DFT results

1. pyridine adsorbed on bare α-quartz SiO2(0001), closed by siloxane bridges, molecularly adsorbed at 0.70 per nm²: RPBE-D3//r2SCAN+rVV10 (remark: not checked against measurements) adsorption energy E_ads (negative = exothermic) -0.38 eV
2. free pair of neutral krypton and lanthanum atoms, lowest-energy state found, classical scattering from the repulsive branch, as a function of c.m. collision energy: scalar-relativistic PBE0 (remark: not checked against measurements) σm at 100 eV 5.83 Å², σm at 300 eV 3.51 Å², σm at 1000 eV 1.86 Å², σm at 3000 eV 0.981 Å²
3. splitting of chemisorbed Al(CH3)I2 into adsorbed Al(CH3)I and an iodine adatom on Al-terminated Al3Ti(110): rev-vdW-DF2 (remark: this method missed its lab check; the top lies below the separated reactants or products) ETS − EIS, with the adsorbed reactant as initial state 0.02 eV, transition-state energy referenced to the vapor-phase reactant -1.98 eV
4. free-standing (10-11) film of 4 cation layers cut from hexagonal (P-3m1) La2O3, indices in the a, b, c = 3.9, 3.9, 6.1 Å setting, adsorbate-free: one-shot HSE06 on r2SCAN+rVV10 orbitals and geometries (remark: not checked against measurements; the k-mesh can miss a band edge) χ (bulk CBM, two-surface average) -2.57 eV